[rVV10] C₁₀H₆N₂O₄ [P1̄]: computed band gap = 1.89 eV